DFT results

compound; symmetry; case; method; average Mössbauer isomer shift (IS) referenced to CaSnO3 or SnO2 [mm/s]
Sn2CoSc3; Pnma; 119Sn Mössbauer spectrum; r2SCAN; 1.71
Sn2Ni2Sb; P2_1/m; 119Sn Mössbauer spectrum; r2SCAN; 2.16